Compound & Case & Method & Remark & Conduction band minimum below the vacuum level [eV] \\
\hline
ordered In₀.₅Ga₀.₅Se & 2D sheet, in-plane uniaxial ε = -0.8%, ⊥ shortest lattice translation & HSE06+D3(BJ) & doubtful & 4.05 \\